Computed values

When a slab cut parallel to the (101) plane of samarium vanadate (SmVO4) (about 9 Å thick, with S for the outermost O) is calculated with DFT (PBEsol), the workfunction is 5.63 eV.
When MnAuZn6 (space group P4/mmm) is calculated with vdW-DF-cx, the average DOS within approximately ±0.4 eV of the Fermi level is 0.336 states/eV per atom and the maximum spin magnetic moment on a single atom is 3.108 μB.
We ran DFT (r2SCAN) on GaInMn2Ni12 (space group I4/mmm, tetragonal) and found that its magnetic moment per atom is 0.82 μB per atom.
When CdCu2GeS2Te2 (space group P1, triclinic) is calculated with hybrid DFT (HSE06), the median optical transition energy is 4.582 eV.
We ran PET-OMat-S (machine-learned potential) on Hf8Sn (space group I4/mmm, tetragonal) and found that its G_Hill is 48.36 GPa, its Young's modulus (Voigt–Reuss–Hill average) is 125.2 GPa, its elastic stiffness coefficient c11 is 161.4 GPa, its elastic stiffness coefficient c12 is 61.72 GPa, its elastic stiffness coefficient c13 is 80.47 GPa and its elastic stiffness coefficient c33 is 145.9 GPa.
When a sheet of Ca2PbI6 (space group P-31m) (3 layers) is calculated with HSE06+D3, the calculated lowest direct band-gap energy E_dir is 4.139 eV.
When CaMgY2 (space group P4mm, tetragonal) is calculated with SG4, the average DOS within approximately ±0.4 eV of the Fermi level is 1.290 states/eV per atom.
When a neutral missing Zn atom (site 3 of 4) in Ca3LaZn8 (space group P3, trigonal) (36-atom cell, from the pure elements) is calculated with hybrid DFT (HSE06) (remark: doubtful: it includes the strain energy of another functional's geometry), the E_form is 0.98 eV.
When a neutral H interstitial in SrRhO6At (space group P312) (27-atom cell, from the pure elements) is calculated with LAK (remark: doubtful: it includes the strain energy of another functional's geometry), the E_form is 2.50 eV.
We ran rev-vdW-DF2 on YSc2Pd4In (space group R-3m) and found that its average DOS within approximately ±0.4 eV of the Fermi level is 0.606 states/eV per atom.
We ran DFT (r2SCAN) on an I atom occupying a Te lattice site (site 1 of 2) in Cu2MgSSiTe3 (space group Cm, monoclinic) (1 in 12) and found that its substitution energy is 0.77 eV.
When Al2Ge2O7 (space group C2/c, monoclinic) is calculated with SCAN (remark: doubtful: it includes the strain energy of another functional's geometry), the heat of formation is -2.54 eV per atom.